First-principles data

[DFT-r2SCAN] S at film void site 1 (neighbors Ti ×4, Ge ×2, Si ×1) in a-Ti0.62(Si,Ge)0.38/Si0.5Ge0.5 contact stack sample #4: volume added by the dopant = 11.6 Å³, energy left once the dopant is taken out = 0.00030 eV, volume change left once the dopant is taken out, in size = 0.019 Å³
[DFT-r2SCAN] a-Ti0.50Si0.50/Si contact with Si-site Ga in the film (wide sample #9, site #1, neighbors 2 × Ti, 2 × Si): volume added by the dopant = 2.55 Å³, energy left once the dopant is taken out = 0.00062 eV, volume change left once the dopant is taken out, in size = 0.12 Å³
[DFT-r2SCAN] P for Ge in the film (site 7, with 4 Ti and 2 Ge as neighbours) at a contact of amorphous Ti0.33(Si,Ge)0.67 on Si0.5Ge0.5, sample 1: volume added by the dopant = 3.46 Å³, energy left once the dopant is taken out = -0.00045 eV, volume change left once the dopant is taken out, in size = 0.042 Å³
[DFT-r2SCAN] Sb dopant occupying Si site 2 in layer 3 of an amorphous Ti0.50(Si,Ge)0.50 contact to Si0.5Ge0.5 (2 Ge and 2 Si nearest neighbors, sample 12): volume added by the dopant = 8.27 Å³, energy left once the dopant is taken out = 0.00046 eV, volume change left once the dopant is taken out, in size = 0.042 Å³
[DFT-r2SCAN] Al for Ge in the film (site 13, with 8 Ti and 1 Si as neighbours) at a contact of amorphous Ti0.50(Si,Ge)0.50 on Si0.5Ge0.5, sample 3: volume added by the dopant = 1.75 Å³, energy left once the dopant is taken out = -0.00020 eV, volume change left once the dopant is taken out, in size = 0.44 Å³
[DFT-r2SCAN] As_Si defect at film site 3 of Si/a-Ti0.50Si0.50 interface sample 7 (coordination environment: 7 Ti, 1 Si): volume added by the dopant = 2.60 Å³, energy left once the dopant is taken out = 0.0012 eV, volume change left once the dopant is taken out, in size = 0.017 Å³
[DFT-r2SCAN] substitutional Sb on Si site 4 (1 Ti and 4 Si neighbors) in layer 2 of the a-Ti0.62Si0.38/Si interface (sample 2): volume added by the dopant = 9.46 Å³, energy left once the dopant is taken out = 0.00077 eV, volume change left once the dopant is taken out, in size = 0.19 Å³
[DFT-r2SCAN] substitutional P on Si site 3 (6 Ti and 2 Si neighbors) in layer 1 of the a-Ti0.50Si0.50/Si interface (sample 11): volume added by the dopant = 0.338 Å³, energy left once the dopant is taken out = 0.00031 eV, volume change left once the dopant is taken out, in size = 0.10 Å³
[DFT-r2SCAN] As for Si in plane 5 (site 2, with 4 Si as neighbours) at a contact of amorphous Hf0.50Si0.50 on Si, sample 2: volume added by the dopant = 4.76 Å³, energy left once the dopant is taken out = 0.00085 eV, volume change left once the dopant is taken out, in size = 0.35 Å³
[DFT-r2SCAN] B for Si in plane 2 (site 2, with 1 Ti and 4 Si as neighbours) at a contact of amorphous Ti0.50Si0.50 on Si, sample 26: volume added by the dopant = -13.3 Å³, energy left once the dopant is taken out = 0.0016 eV, volume change left once the dopant is taken out, in size = 0.25 Å³
[DFT-r2SCAN] substitutional Al on Si site 2 (1 Ti and 4 Si neighbors) in layer 2 of the a-Ti0.50Si0.50/Si interface (sample 7): volume added by the dopant = 1.99 Å³, energy left once the dopant is taken out = 0.014 eV, volume change left once the dopant is taken out, in size = 2.2 Å³
[DFT-r2SCAN] interstitial B in the amorphous film of an a-Co0.50Si0.50/Si contact (site 1, 1 Co and 3 Si neighbors, sample 1): volume added by the dopant = 3.81 Å³, energy left once the dopant is taken out = 0.0011 eV, volume change left once the dopant is taken out, in size = 0.38 Å³
[DFT-r2SCAN] Se for Si in plane 3 (site 5, with 4 Si as neighbours) at a contact of amorphous Ti0.50Si0.50 on Si, wide sample 7: volume added by the dopant = 6.15 Å³, energy left once the dopant is taken out = 0.00075 eV, volume change left once the dopant is taken out, in size = 0.14 Å³
[DFT-r2SCAN] substitutional Ga on Si site 2 (3 Co and 4 Si neighbors) in layer 1 of the a-Co0.50Si0.50/Si interface (sample 1): volume added by the dopant = 1.02 Å³, energy left once the dopant is taken out = 8e-05 eV, volume change left once the dopant is taken out, in size = 0.21 Å³
[DFT-r2SCAN] C_i in the film of the a-Ti0.50Si0.50/Si contact stack (site 2, coordination shell of 1 Ti, sample #4): volume added by the dopant = 11.9 Å³, energy left once the dopant is taken out = 0.00029 eV, volume change left once the dopant is taken out, in size = 0.11 Å³
[DFT-r2SCAN] substitutional As on Si site 2 (1 Co and 4 Si neighbors) in layer 2 of the a-Co0.50Si0.50/Si interface (sample 1): volume added by the dopant = 2.44 Å³, energy left once the dopant is taken out = 6e-05 eV, volume change left once the dopant is taken out, in size = 0.027 Å³
[DFT-r2SCAN] substitutional Sn on Si site 1 (3 Ti, 2 Ge and 1 Si neighbors) in plane 1 of the amorphous Ti0.62(Si,Ge)0.38/Si0.5Ge0.5 interface (sample 3): volume added by the dopant = 8.09 Å³, energy left once the dopant is taken out = 0.00028 eV, volume change left once the dopant is taken out, in size = 0.032 Å³
[DFT-r2SCAN] Sn for Si in the film (site 10, with 4 Ti and 3 Si as neighbours) at a contact of amorphous Ti0.50Si0.50 on Si, wide sample 10: volume added by the dopant = 8.45 Å³, energy left once the dopant is taken out = 0.00048 eV, volume change left once the dopant is taken out, in size = 0.40 Å³
[DFT-r2SCAN] substitutional Sn on Si site 2 (3 Hf and 3 Si neighbors) in layer 1 of the a-Hf0.50Si0.50/Si interface (sample 3): volume added by the dopant = 8.90 Å³, energy left once the dopant is taken out = 0.00014 eV, volume change left once the dopant is taken out, in size = 0.29 Å³
[DFT-r2SCAN] Ga for Si in plane 2 (site 2, with 1 Ti, 2 Ge and 2 Si as neighbours) at a contact of amorphous Ti0.50(Si,Ge)0.50 on Si0.5Ge0.5, sample 2: volume added by the dopant = -3.09 Å³, energy left once the dopant is taken out = 0.0027 eV, volume change left once the dopant is taken out, in size = 1.2 Å³
[DFT-r2SCAN] interstitial Sb in the amorphous film of an a-Zr0.50Si0.50/Si contact (site 2, 4 Zr and 5 Si neighbors, sample 2): volume added by the dopant = 19.5 Å³, energy left once the dopant is taken out = -0.00082 eV, volume change left once the dopant is taken out, in size = 0.41 Å³
[DFT-r2SCAN] Ga substituting for Si in plane 3 (site 3, 4 Si neighbors) at the a-Ni0.50Si0.50/Si interface, sample 4: volume added by the dopant = 0.144 Å³, energy left once the dopant is taken out = -0.00043 eV, volume change left once the dopant is taken out, in size = 0.93 Å³
[DFT-r2SCAN] substitutional As on Si site 4 (1 Ni, 2 Ge and 2 Si neighbors) in plane 2 of the amorphous Ni0.50(Si,Ge)0.50/Si0.5Ge0.5 interface (sample 4): volume added by the dopant = 3.82 Å³, energy left once the dopant is taken out = 0.0013 eV, volume change left once the dopant is taken out, in size = 0.22 Å³